First-principles data

## tetragonal CaRh$_{2}$GaSi (I4mm), In$_{Ga}$ defect, substituted fraction x = 1/5
BEEF-vdW results
substitution energy: 0.9 eV

## orthorhombic Cu$_{2}$ZnSiS$_{4}$ (Pmn2$_{1}$), Te$_{Zn}$ defect, substituted fraction x = 1/4
mBEEF results
remark: doubtful: it includes the strain energy of another functional's geometry
substitution energy: 3.5 eV

## Ti3NTe (Cmcm), Bi substituting for Ti (site 2 of 2), 1 in 18
hybrid DFT (HSE06) results
substitution energy: 3.8 eV

## monoclinic Ga$_{5}$Al$_{2}$As$_{4}$Sb$_{3}$ (Cm), S$_{As}$ defect (site 4 of 4), substituted fraction x = 1/12
SCAN+rVV10 results
remark: doubtful: it includes the strain energy of another functional's geometry
substitution energy: 0.0 eV

## hexagonal Sc$_{5}$Ge$_{3}$ (P6$_{3}$/mcm), Na$_{Ge}$ defect, substituted fraction x = 1/12
hybrid DFT (HSE06) results
substitution energy: 4.8 eV

## Sn5Te6 (C2/m), P substituting for Te (site 1 of 2), 1 in 18
MACE-MPA-0 (machine-learned potential) results
substitution energy: 1.0 eV

## zircon LuVO$_{4}$, Na$_{Lu}$ defect, substituted fraction x = 1/6
DFT (r2SCAN) results
substitution energy: 10.6 eV

## tetragonal PtNi$_{3}$CuAl$_{3}$ (P4mm), Co$_{Pt}$ defect, substituted fraction x = 1/4
hybrid DFT (HSE06) results
remark: doubtful: it includes the strain energy of another functional's geometry
substitution energy: 2.0 eV

## orthorhombic Sr$_{2}$Au$_{4}$ZnSi$_{3}$ (C222), Al$_{Si}$ defect (5-fold site), substituted fraction x = 1/9
SevenNet-l3i5 (machine-learned potential) results
substitution energy: -0.3 eV

## triclinic Sc$_{6}$As$_{2}$P$_{3}$S (P$\bar{1}$), Zr$_{Sc}$ defect (next to 1 As, 3 P and 2 S), substituted fraction x = 1/18
PET-OMat-S (machine-learned potential) results
substitution energy: 0.5 eV

## alpha-Ta2C (P-3m1), Zr substituting for Ta, 1 in 18
SevenNet-l3i5 (machine-learned potential) results
substitution energy: 0.2 eV

## In2Te3, Al substituting for In (site 1 of 2) in a sheet, 1 in 14
DFT (r2SCAN) results
remark: doubtful: the result may have an error that comes from the set-up or the analysis
substitution energy: -0.2 eV

## monoclinic Mg$_{3}$Ag$_{2}$Ga$_{9}$ (C2/m), Cu$_{Ag}$ defect, substituted fraction x = 1/4
MACE-MPA-0 (machine-learned potential) results
substitution energy: -0.2 eV

## Mg2Si (Pnma), Ga substituting for Si, 1 in 16
r2SCAN+SOC results
remark: doubtful: it includes the strain energy of another functional's geometry
substitution energy: 0.2 eV

## tetragonal YUO$_{4}$ (I4$_{1}$/amd), W$_{U}$ defect, substituted fraction x = 1/4
DFT (PBEsol) results
remark: doubtful
substitution energy: 5.9 eV

## Mg2CdZn3S6 (Cm), Cl substituting for S (next to 2 Cd and 2 Zn), 1 in 12
DFT (r2SCAN) results
substitution energy: 1.6 eV